First-principles data

[r²SCAN] Ta₂S (Pbcm, #57): resistivity times mean free path along worst axis = 67.9 ×10⁻¹⁶ Ω m²
[r2SCAN+rVV10] meyerhofferite (CaB₃O₃(OH)₅·H₂O): calculated band gap = 6.2 eV
[r2SCAN+rVV10] Rb₂Nd₂ZrSe₆ (C2/m, #12): electron density of states mass = 0.93 m_e, effective density of conduction states at 300 K = 2.3e+19 per cm³, distance to the next conduction band = 0.24 eV, hole mass = 0.74 m_e, hole density of states mass = 1.4 m_e, effective density of valence states at 300 K = 4.3e+19 per cm³
[r²SCAN] Ca₂YSc (P4mm, #99): reflectance (450 nm) = 50 %, reflectance (550 nm) = 64 %, reflectance (633 nm) = 67 %, reflectance (650 nm) = 66 %
[r2SCAN+rVV10] TlAuH₂Cl₈ (P1̄, #2): bulk modulus = 10 GPa
[r2SCAN+SOC] Tl₄GaBr₅ (I4/mmm, #139): valence spin splitting = 0.00 meV, valence spin splitting coefficient α = 0.00 eV Å, conduction spin splitting = 0.00 meV, conduction spin splitting coefficient α = 0.00 eV Å
[r²SCAN] filled skutterudite CaRu₄P₁₂, 99Ru Mössbauer spectroscopy: isomer shift against Ru metal (Ru) = -0.22 mm/s, quadrupole coupling (Ru) = 0.75 mm/s, field gradient Vzz (Ru) = 9.71 ×10²¹ V/m², field gradient's asymmetry (Ru) = 0.00
[r²SCAN] ScZr₂Rh₅ (Pbam, #55): nearest neighbours (Sc–Rh) = 2.63 Å, nearest neighbours (Zr–Rh) = 2.68 Å
[r2SCAN+rVV10] Cs₄RbH₅ (R3̄m, #166): mean Bader charge (Cs) = 0.76 e, mean Bader charge (Rb) = 0.78 e, mean Bader charge (H) = -0.76 e
[r²SCAN] Co₂PdPt₉ (P4/mmm, #123): resistivity times mean free path along worst axis = 11.6 ×10⁻¹⁶ Ω m², spin polarisation of current = 0.0 %
[r²SCAN] La₂RuIrGe₄ (Amm2, #38), 193Ir Mössbauer spectroscopy: isomer shift against Ir metal (Ir) = 0.46 mm/s
[r²SCAN] VIrGa (P6̄2m, #189): states at the Fermi level per eV per atom of its element (V 3d) = 0.62, states at the Fermi level per eV per atom of its element (Ir 5d) = 0.17, states at the Fermi level per eV per atom of its element (Ga 4s) = 0.005, states at the Fermi level per eV per atom of its element (Ga 4p) = 0.11
[r²SCAN] Pd₂PtTe₂ (Ibam, #72): interband ε2 (0.5 eV) = 79, interband ε2 (0.75 eV) = 41, interband ε2 (1 eV) = 36, interband ε2 (1.25 eV) = 24, interband ε2 (1.5 eV) = 19, interband ε2 (2 eV) = 15
[r2SCAN+rVV10] CsMo3Se3 (P63/m): field gradient Vzz (Cs) = 6.52 ×10²¹ V/m², field gradient's asymmetry (Cs) = 0.00, quadrupole coupling size (Cs) = 0.541 MHz, highest NQR line (Cs) = 0.116 MHz, field gradient Vzz (Mo) = -6.63 ×10²¹ V/m², field gradient's asymmetry (Mo) = 0.68
[r2SCAN shifted to the HSE06 gap] KNaCrO₄ (P3m1, #156): refractive index at 589 nm (across c) = 1.90, refractive index at 589 nm (along c) = 1.94
[r²SCAN] YPdZn (Cmcm, #63): absorption of a small sphere in water (400 to 700 nm) = 29 μm²/μm³, absorption of a small sphere in water (700 to 1350 nm) = 4.8 μm²/μm³
[r²SCAN] CrIrAl₅ (P4/mmm, #123): unscreened plasma energy of free electrons = 4.80 eV, least unscreened plasma energy over polarisations = 3.81 eV, lowest plasmon = 17.74 eV, plasmonic quality −ε1/ε2 at 633 nm = 0.09, sunlight absorbed by an opaque piece = 43 %, daylight through a 10 nm film = 25 %
[r2SCAN+rVV10] Sr(XeF2)3(PF6)2 (C2/m): electron mass within layers = 3.5 m_e, electron density of states mass = 2.9 m_e, effective density of conduction states at 300 K = 1.2e+20 per cm³, distance to the next conduction band = 0.16 eV, hole mass within layers = 48 m_e, hole density of states mass = 21 m_e
[r²SCAN] PtAg₂Au₄ (C2/m, #12): resistivity times mean free path along worst axis = 21.0 ×10⁻¹⁶ Ω m²
[r²SCAN] Y₃Tl₅ (Cmcm, #63): reflectance (450 nm) = 57 %, reflectance (550 nm) = 59 %, reflectance (633 nm) = 61 %, reflectance (650 nm) = 61 %
[r2SCAN+U] Ba₂LaFe₃O₉ (P3̄m1, #164): shear modulus = 92.9 GPa, Young's modulus = 234 GPa, Poisson ratio = 0.26, density = 6.56 g/cm³, hydrostatic bulk modulus = 163 GPa, universal anisotropy index = 0.25
[r²SCAN] AgIn2S3Cl (R-3m): field gradient Vzz (Cl) = -0.75 ×10²¹ V/m², field gradient's asymmetry (Cl) = 0.00, quadrupole coupling size (Cl) = 1.48 MHz, highest NQR line (Cl) = 0.739 MHz
[r²SCAN] Ca₂Mg₃Au₂Al (Cm, #8): formation energy = -0.5 eV per atom
[r²SCAN] ScMoC₂ (P6₃/mmc, #194): states at the Fermi level = 0.69 per eV per atom